When the N knock-on in hexagonal aluminum nitride (P6$_3$mc, #186) (wurtzite structure, bonded to 4 Al, 192-atom cell at 0 K, kicked about 3° off [000-1], 3° from pointing at a bonded neighbour, on a line that passes 0.1 Å from the Al atom 1.9 Å ahead) is calculated with r2SCAN molecular dynamics, the largest single-atom E$_{kin}$ excluding the struck atom, following a recoil of 106 eV is 80.9 eV, the largest single-atom E$_{kin}$ excluding the struck atom, following a recoil of 117 eV is 89.9 eV and the largest single-atom E$_{kin}$ excluding the struck atom, following a recoil of 128 eV is 99.0 eV. We ran r2SCAN molecular dynamics on the Si knock-on in cubic silicon (Fd$\bar{3}$m, #227) (bonded to 4 Si, 144-atom cell at 0 K, kicked along [-0.46 -1 -0.53], 60° from pointing at a bonded neighbour, on a line that passes 0.8 Å from the Si atom 4.4 Å ahead) and found that its largest single-atom E$_{kin}$ excluding the struck atom, following a recoil of 6.91 eV is 2.3 eV, its largest single-atom E$_{kin}$ excluding the struck atom, following a recoil of 8.29 eV is 2.2 eV, its largest single-atom E$_{kin}$ excluding the struck atom, following a recoil of 9.95 eV is 2.8 eV, its largest single-atom E$_{kin}$ excluding the struck atom, following a recoil of 11.9 eV is 2.1 eV, its largest single-atom E$_{kin}$ excluding the struck atom, following a recoil of 13.1 eV is 0.6 eV and its largest single-atom E$_{kin}$ excluding the struck atom, following a recoil of 14.3 eV is 0.9 eV.